Calculated properties

| Crystal | Space group | Case | Theory | Result | measured |
|---|---|---|---|---|---|
| Sn5ZnO6 | P4mm | - | r²SCAN+D3(BJ) | harmonic mean of the directional hole effective masses 1.228 m_0 | - |
| TiSiO4 | Cmmm | (010) biaxial strain, ε∥ = -2.25%, ε⊥ = 0 | rigid-ion Morse (force field) | ΔE vs. the undeformed cell 22.84 meV/atom; half-trace of the in-plane stress tensor (compression negative) -18.34 GPa | - |
| HfSSe | - | sheet | BLYP+SOC | calculated Eg 0.6 eV | - |
| MnTe | P63/mmc | +1.5% biaxial strain in the (11-20) plane | r²SCAN | calculated Eg 0.2 eV | unstrained MnTe (NiAs type, P63/mmc): optical gap = 1.3 eV (bulk, p-d transition) |